Computed values

- Zn2Al5 in C2/m, neutral Zn-on-Al antisite (next to 10 Al and 2 Zn), 35-atom cell: PBE DOS near E_F (about ±0.4 eV) 0.385 states/eV per atom
- L10 NiFe(110) surface, 10.5 Å film: PW91 (remark: doubtful: it includes the strain energy of another functional's geometry) specific surface energy 2.51 J m-2
- Ga2AlSb3 in P1, Ge substituting for Ga (site 2 of 4), 1 in 8: PBE substitution energy 0.79 eV
- MgZnTe₂(112̄0) surface in P3m1, 11.2 Å film: PW91 E_vac − E_VBM 5.59 eV
- TlAgAl2F8 in I4/mmm: r²SCAN orientationally averaged electronic relative permittivity ε_r,∞ 2.570, long-wavelength refractive index n_∞ averaged over polarisation directions 1.603
- SnGe₁₁ in P3m1, boron-for-germanium substitution (site 10 of 11), 1 in 44: PBE calculated gap between the highest occupied and lowest unoccupied levels 0.000 eV
- VPt₂Se₆ in C2/m, 2D form, 1 layer: PBE+D3(BJ) (remark: doubtful: the cell's symmetry or starting geometry may have kept it from a lower structure) cleavage energy 0.67 J m-2
- GaTa₄Se₈(001) surface in F4̄3m, 5.2 Å film: PET-OMat-S (machine-learned potential) specific surface energy 0.27 J m-2
- BaPSe₃(010) surface in P2₁/c, 12.2 Å film: PBEsol work function Φ 4.34 eV
- Ni₂ZnCu(110) surface in Fm3̄m, 6.0 Å film: PET-OMat-S (machine-learned potential) specific surface energy 1.75 J m-2
- KCNS in Pbcm, phosphorus-for-nitrogen substitution, 1 in 8: r²SCAN calculated largest E_g near the Fermi energy 3.070 eV, calculated gap between the highest occupied and lowest unoccupied levels 3.070 eV
- Ti₂Co₃Al₃(112̄0) surface in R3m, 4.1 Å film: PET-OMat-S (machine-learned potential) specific surface energy 1.44 J m-2